r2SCAN gives the cesium potassium titanium oxide Cs₅KTi₂O₇ (P2₁) a compression modulus of 34 GPa.
r2SCAN+rVV10 gives the rubidium zinc chloride RbZnCl₃ (Pnma) an E_form of -1.80 eV per atom.
Boltzmann equation in r2SCAN+U gives vanadyl phosphate (C2) (temperature: 300) a κ_l,avg (300 K, phonon BTE, r2SCAN+U) of 7.21 W/m·K, a lattice thermal conductivity along the least conductive direction at 300 K (r2SCAN+U) of 3.91 W/m·K, a κ_lat anisotropy (most conductive over least conductive direction) at T = 300 K calculated with r2SCAN+U of 2.4, a r2SCAN+U average phonon linewidth-to-frequency ratio at 300 K of 1.7 % and a proportion of κ_lat due to intermode phonon tunnelling at 300 K (Boltzmann transport, r²SCAN+U) of 4.10 %.
Boltzmann equation in the hybrid HSE06, with Si's mass set to 72.6 gives PtSiS (Pca2₁) (temperature: 300, mass of: Si, mass: 72.6) a relative coherence contribution to the lattice thermal conductivity at 300 K (BTE, HSE06, mass of one element modified) of 0.15 %, a proportion of heat-carrying phonon scattering due to 4-phonon interactions at 300 K (Peierls-Boltzmann equation, HSE06 hybrid functional, one element assigned a different mass) of 2.8 %, a median mean free path for heat conduction at 300 K from the phonon Boltzmann equation with HSE06 and a modified mass for one element of 197.5 nm, an a-axis phonon thermal conductivity κ_ph at T = 300 K from HSE06 Boltzmann transport with one element's mass artificially changed of 32.43 W/m·K, a lattice thermal conductivity along the b axis at 300 K from the Boltzmann transport equation in HSE06 with the atomic mass of one element changed of 23.68 W/m·K and a c-axis κ_L at 300 K (HSE06, phonon BTE, one element's mass modified) of 36.47 W/m·K.
r2SCAN gives Na₂YScSeS₃ (R3m) a mean atomic volume of 22.1 Å^3/atom.
r2SCAN predicts that ThRu₄Sb₂As₁₀ (C2/m) (carriers: holes, per-atom: 0.05) has a r2SCAN superconducting transition temperature at a doping of 0.05 holes per atom of 1.7 K, a superconducting critical temperature T_c at a hole doping of 0.05 per atom (anisotropic theory, r2SCAN) of 1.8 K, a r2SCAN λ_ep at a hole doping of 0.05 h⁺/atom of 0.49 and a logarithmic average phonon frequency ω_log at 0.05 holes per atom in r2SCAN of 15.7 meV.
r2SCAN+rVV10 gives SrAc2Si2O8 (R-3m) a net magnetization of 0.00 μB/atom.
r2SCAN predicts that calcite (calcium carbonate) has a rigidity modulus of 33 GPa and a Young's modulus of elasticity of 88 GPa. When CaCO3 (R-3c) is measured, the shear modulus is 30.6 GPa (calcite) and the Young's modulus is 88.3 GPa (polycrystal, 298 K, pressed powder compact, extrapolated to zero porosity, four-point beam flexure).
r2SCAN predicts that CsHf2Zr4Si3Te6 (C2/m) has a net magnetization of 0.00 μB/atom.
r2SCAN+U predicts that Na₄Li₂Fe₃(PO₄)₄ (P1̄) has a mean atomic volume of 10.9 Å^3/atom.
r2SCAN+rVV10 predicts that the potassium indium tin telluride KIn₄SnTe₆ (P3̄m1) has a compression modulus of 41 GPa.
r2SCAN predicts that the strontium nickel oxide Sr₃Ni₂O₆ (I4/mmm) has a mass density of 5.51 g cm⁻³, a signed distance to the hull of all other phases (positive above) of 38 meV/atom, a cohesive energy (E_coh) of 5.05 eV per atom and a N(E_F) of 0.22 per eV per atom.